First-principles data

WMoSe4, sheet, on the lattice of WMoS4; LDA; ionisation energy: 5.31 eV
ScAlO3 in Cm; SevenNet-l3i5 (machine-learned potential); lowest ω<sub>opt</sub>(Γ) (< 0 if imaginary): 139.4 1/cm
rock salt calcium selenide, [111] axis strained uniaxially by +1.2%; PBEsol; cell parameter a: 5.886 Å; ρ: 3.877 g cm⁻³; avg. NN distance r<sub>NN</sub>: 2.943 Å; shortest center-to-vertex distance in the Ca coordination polyhedron: 2.943 Å; maximum distance from Ca to its first-shell neighbors: 2.943 Å; average transverse strain: -0.326 %; vs observed: CaSe (Fm-3m): a = 5.91 Å (host lattice for dilute Eu2+ doping); unstrained CaSe (Fm-3m): density = 3.8 g/cm³
YZr<sub>2</sub>Co<sub>9</sub> in R3m; PBE; largest on-site spin moment: 1.280 μB
CuBiBr<sub>4</sub> in Cmmm; r2SCAN; atomic volume: 30.0 Å^3/atom
hcp tantalum in P6<sub>3</sub>/mmc; optB88-vdW; density of states N(E) averaged over approximately E<sub>F</sub> ± 0.2 eV: 1.315 states/eV per atom
Fe<sub>6</sub>Ga<sub>2</sub>C in P4/mmm; PBEsol; net magnetization: 1.13 μB per atom
CaLaSn6 in P4/mmm, +1% biaxial strain in the (110) plane; PET-OMAD-S (machine-learned potential); strain-induced change in total energy: 1.414 meV/atom; mean in-plane normal stress in the tension-positive convention: 0.843 GPa
Hg5S2Se2Te in Imm2; LDA; atomic volume: 28.2 Å^3/atom
δ-AuSn in P6<sub>3</sub>/mmc; LAK; density of states N(E) averaged over approximately E<sub>F</sub> ± 0.2 eV: 0.334 states/eV per atom; Fermi-surface average of v<sub>F</sub>: 11.62 10⁵ m/s
Mg2SSe in R3m; PBE+D3; calculated min. direct gap: 2.777 eV
InAuNiSn in P3m1; LDA; density of states N(E) averaged over approximately E<sub>F</sub> ± 0.2 eV: 0.488 states/eV per atom; Fermi-surface average of v<sub>F</sub>: 7.754 10⁵ m/s
Ti<sub>3</sub>VSi<sub>4</sub> in Pm, at p = 10 GPa; PBE; density of states N(E) averaged over approximately E<sub>F</sub> ± 0.2 eV: 0.516 states/eV per atom
ordered Ga<sub>0.5</sub>Al<sub>1.5</sub>O<sub>3</sub> in R3, [0001] axis strained uniaxially by +3%; PBE+D3(BJ) (remark: doubtful); direction-averaged hole mass m<sub>h</sub> (harmonic mean): 1.807 m_e
WTi<sub>3</sub>Si<sub>4</sub> in Pmm2, [001] axis strained uniaxially by -4.5%; PBE; atomic volume: 14.7 Å^3/atom
ordered Sn<sub>0.0625</sub>Ge<sub>0.3125</sub>Si<sub>0.625</sub> in P1, [010] axis strained uniaxially by -3.6%; PBEsol; cell parameter a: 6.895 Å; unit cell dimension b: 7.603 Å; unit cell dimension c: 7.874 Å; ρ: 3.726 g cm⁻³; avg. NN distance r<sub>NN</sub>: 2.358 Å; shortest center-to-vertex distance in the Sn coordination polyhedron: 2.501 Å
MoGePt in I4mm; LAK (remark: doubtful: it includes the strain energy of another functional's geometry); formation energy: 0.03 eV/atom
HfSnGe<sub>2</sub>O<sub>8</sub> in Cmm2, under biaxial strain of -2.4% in the (010) plane; mBJ; direction-averaged hole mass m<sub>h</sub> (harmonic mean): 2.027 m_e
Mn<sub>3</sub>FeNi<sub>4</sub> in Cmmm; PBE; cell parameter a: 5.515 Å; unit cell dimension b: 12.89 Å; unit cell dimension c: 2.744 Å; ρ: 7.753 g cm⁻³; avg. NN distance r<sub>NN</sub>: 2.516 Å
ZrWTe<sub>8</sub> in P422, under biaxial strain of +1% in the (110) plane; PBEsol; density of states N(E) averaged over approximately E<sub>F</sub> ± 0.2 eV: 0.284 states/eV per atom; strain-induced change in total energy: 1.457 meV/atom; mean in-plane normal stress in the tension-positive convention: 0.841 GPa
Sr<sub>2</sub>Hg<sub>4</sub>CdTl in R-3m; PBEsol; formation energy: -0.42 eV/atom
IrPdSi2 in Pmn21, -1.5% biaxial strain in the (001) plane; r2SCAN; atomic volume: 14.3 Å^3/atom
FeOsBi<sub>2</sub>I<sub>2</sub> in P2/m, under biaxial strain of +1.5% in the (100) plane; SevenNet-0 (machine-learned potential); strain-induced change in total energy: 1.264 meV/atom; mean in-plane normal stress in the tension-positive convention: 0.519 GPa
L12 MnNi3 in Pm-3m, -0.5% biaxial strain in the (111) plane; PBE; net magnetization: 1.14 μB per atom; vs observed: unstrained Ni0.75Mn0.25 (Pm-3m): saturation moment per atom = 1.02 μB (atomically ordered)
W<sub>2</sub>Mo<sub>2</sub>S<sub>3</sub>Se<sub>5</sub> in P3m1, at p = 2 GPa; vdW-DF-cx; calculated min. direct gap: 1.314 eV
WNb<sub>3</sub>S<sub>8</sub> in P-6m2, under biaxial strain of +1% in the (0001) plane; r2SCAN (remark: doubtful); density of states N(E) averaged over approximately E<sub>F</sub> ± 0.4 eV: 0.504 states/eV per atom
TiTaCSi in R3m; r2SCAN; atomic volume: 13.5 Å^3/atom
antiperovskite Sc<sub>3</sub>BIn in Pm-3m; PBEsol (remark: without LO-TO splitting); highest phonon wavenumber at q = 0 (without LO–TO splitting): 453 1/cm
AuCuIn<sub>2</sub>O<sub>4</sub> in C2/m, uniaxially strained by -2.4% along [100], zero transverse strain; MACE-MPA-0+D3(BJ) (machine-learned potential); strain-induced change in total energy: 6.962 meV/atom; longitudinal stress in uniaxial tension (+) or compression (−): -6.490 GPa
TiNbO<sub>4</sub> in Cmmm; PBEsol; density of states N(E) averaged over approximately E<sub>F</sub> ± 0.2 eV: 0.594 states/eV per atom
emplectite (CuBiS<sub>2</sub>), ε<sub>biax</sub> = +3.6% in the (001) plane, all other strains zero; PBEsol+U; electron band mass: 0.40 m_e
In<sub>2</sub>GaSbAs<sub>2</sub> in Imm2; SevenNet-0 (machine-learned potential); atomic volume: 29.7 Å^3/atom